r²SCAN on HSE06 geometries gives a La–Y defect pair (La(Zr)–Y(Zr)) in zircon (ZrSiO4) (charge 0, spin 1, about C1 symmetry, nucleus: Y with 8 O at 2.20 to 2.62 Å, part of the defect, 6.04 Å from the atom with the most spin) (remark: the defect's images may have set the spin's place; the isotropic part lacks core polarization) an isotropic HFCC of ⁸⁹Y of 2.44 MHz and an Y-89 axial HFCC b (A∥ = a_iso + 2b) of -0.93 MHz.